First-principles data

crystal & system & theory & remark & result \\
\hline
clean Si(001)-(2×1) & reaction H2Se(g) → SeH* + H* (dissociative adsorption) at neighbouring atoms of two dimers in one row (bare Si and bare Si), 2.36 nm² cell & r²SCAN+rVV10 & this method missed its lab check on barriers; a state with two lone dangling bonds may have a lower, spin-polarized form; no saddle was found & activation barrier from the start of the path 0.00 eV \\
amorphous SiO2 with 4.1 Si-CH3 per nm² & reaction C-H* + RuO4 → C-(RuO4·H)*, 1.45 nm² cell & rev-vdW-DF2//r²SCAN+rVV10 & r2SCAN+rVV10 missed its lab check on barriers; a lower, reacted state exists; may include the release of crowding strain; one patch of a glass that a learned potential made; the slab may have a lower form & reaction barrier from the adsorbed state 1.32 eV \\